With r2SCAN+rVV10, we obtain for ErO5SbZr in Pcca an enthalpy of formation of -3.1 eV atom⁻¹.
With r²SCAN, we obtain for Cu2Mg3ZnO6 in C2/m a mean atomic volume of 10 A^3/atom.
Calculations on Na2NbO6Sb in R3 with r²SCAN yield a ρ of 4.58 g/cc, an energy above the convex hull of competing phases of 44 meV/atom and a crystal binding energy relative to isolated atoms of 5.04 eV atom⁻¹.
Calculations on Cu2F6Sr in P21/c with r2SCAN+rVV10 yield a magnetic moment of 0.1 μB per atom.
When MnB2 (P6/mmm) is measured, the band gap is 0 eV (a metal, no gap). With r2SCAN+DMFT at 600 K with a fixed double counting, paramagnetic, we obtain for MnB2 (manganese diboride) in R-3m (double counting: fixed, bands: r2scan, kelvin: 600) a DMFT bandgap E_g in the PM phase of 0.0 eV, a maximum persistent local moment μ_loc (one Cartesian component, paramagnetic DMFT) of 0.61 Bohr magnetons and a largest equal-time local moment along one axis in DMFT of 1.99 Bohr magnetons.
With r²SCAN, we obtain for ordered Sc0.75Al0.25N in R-3m a ρ of 4.27 g/cc, an energy above the convex hull of competing phases of 110 meV/atom and a crystal binding energy relative to isolated atoms of 6.29 eV atom⁻¹.
Calculations on BFMgO2 in Pbca with G₀W₀@r2SCAN yield an offset of the lowest direct bandgap above the fundamental bandgap in one-shot GW before excitonic corrections of 0.26 eV.
Calculations on GaO6V2 in Cm with r2SCAN+U yield a ρ of 3.97 g/cc and an energy above the convex hull of competing phases of 79 meV/atom.
Calculations on O7Tl2W2 in P-1 with HSE yield a calculated smallest valence-to-conduction band separation at the same k-point of 4.43 eV and a calculated band gap with SOC of 4.32 eV.
Calculations on La7O21OsTi4 in P3c1 with r2SCAN+U yield a ρ of 6.84 g/cc and an energy above the convex hull of competing phases of 16 meV/atom.
Calculations on MgBe2O3 in P61 with r²SCAN yield a ρ of 2.95 g/cc and a crystal binding energy relative to isolated atoms of 5.85 eV atom⁻¹.
With GGA-PBEsol, we obtain for a (11-21) slab of Mn11Nb4V3 in P-3m1 a specific surface energy of 3.2 J/m2.